Calculated properties

At the ωB97M-V//r²SCAN+rVV10 level, the reaction InMe3 → InMe2* + Me* (InMe3 = trimethylindium) on amorphous Al2O3 with 7.2 OH/nm² (supercell area of 1.11 nm²) (remark: r2SCAN+rVV10 missed its lab check on barriers; includes a surface proton's move; one patch of a glass that a learned potential made; the slab has a lower form) shows a transition-state energy relative to the adsorbed state of 0.43 eV.
At the HSE06-D3(BJ)//r²SCAN+rVV10 level, the reaction Si-H* + SiCl4 → Si-SiCl3* + HCl (ligand exchange on a hydrogen-ended surface) on (111)-oriented silicon with H termination (1 H per surface Si) (simulation cell of area 1.15 nm²) (remark: not checked against measurements) shows a barrier height ΔE‡ referenced to the adsorbed reactant state of 2.64 eV, a ΔETS (vs. separated reactants) of 2.23 eV, a ΔE‡_rev (adsorbed products → TS) of 2.22 eV and an overall barrier for reaction and desorption, taken as the largest uphill energy difference from any earlier to any later state of 2.64 eV.
According to HSE06-D3(BJ)//r²SCAN+rVV10 with a CCSD(T) cluster correction, the etch step (*Ge)2(*GeH)GeH + H2O(g) → (*Ge)2(*GeH)Ge(OH) + H2(g) (H2O replacing H) on Ge(100)(2×1) with two H atoms per dimer (one on each Ge) (in-plane cell area of 1.28 nm²) (remark: r2SCAN+rVV10 missed its lab check on barriers) has a ΔE‡ relative to the adsorbed reactants of 2.20 eV, a ΔETS vs. isolated reactants of 1.99 eV, a ΔE‡_rev (adsorbed products → TS) of 1.97 eV and an overall reaction barrier, taken as the greatest climb from any state to a later one on the energy profile including desorption of 2.20 eV.
According to r²SCAN+rVV10, the reaction OH* + Si(nBu)(OH)3 → C4H11O3Si* + H2O (Si(nBu)(OH)3 = butyltrihydroxysilane) on methyl-functionalized amorphous SiO2 (model of SiOCH) with 2.8 Si-CH3/nm² and 1.4 OH/nm² (supercell area of 1.45 nm²) (remark: this method missed its lab check on barriers; one patch of a glass that a learned potential made; the slab may have a lower form) has a transition-state energy relative to the adsorbed state of 1.44 eV and a saddle-point energy relative to the isolated reactants of 0.33 eV.
According to ωB97M-V//r²SCAN+rVV10 with a CCSD(T) cluster correction, the reaction N-H* + GaEt3 → N-GaEt2* + C2H6 (first ligand exchange) on NH2/NH-terminated β-Si3N4(0001) (6.0 NH2 nm⁻², 6.0 NH nm⁻²) (surface supercell of 1.50 nm²) (remark: r2SCAN+rVV10 missed its lab check on barriers) has a forward reaction barrier from the adsorbed state of 1.58 eV, an energy of the transition state above the separated reactants of 0.31 eV, a ΔE‡_rev (adsorbed products) of 1.61 eV and an energetic span of the reaction path, desorption included (largest rise from any state to a later one) of 1.58 eV.
According to rev-vdW-DF2//r²SCAN+rVV10, the reaction SiH3* → SiH2* + H* (decomposition of an adsorbed fragment; the group's H moves to a surface Si atom that is three or more bonds from its site, and its Si atom bonds to a surface Ge atom that is bonded to its site) at the two atoms of one dimer (Si-SiH3 and Ge-H) on otherwise clean Si(001)-2×1 (2.36 nm² cell) (remark: r2SCAN+rVV10 missed its lab check on barriers; a bare dimer is flat rather than buckled in some state; a lower path may exist; a spin crossing wasn't calculated; a structure isn't fully relaxed; its electronic state is in doubt) has an E_act of 0.99 eV and a reverse barrier of 0.72 eV.
At the rev-vdW-DF2//r²SCAN+rVV10 level, the reaction [C4H10N]* + Ru(tmm)(CO)3 → [C4H10N]Ru(tmm)(CO)2* + CO (Ru(tmm)(CO)3 = tricarbonyl(trimethylenemethane)ruthenium) at a full inhibitor layer of butylamine (bound by BuNH2 → C4H10N* + ½ H2; 5.6 per nm²), less one molecule per cell, on clean TiN (100) facet (supercell area of 1.78 nm²) (remark: not checked against measurements; a higher saddle may lie on the way; a spectator ligand has slipped on or left its metal; an unconfirmed saddle; its electronic state is in doubt) shows a transition-state energy relative to the adsorbed state of 2.59 eV.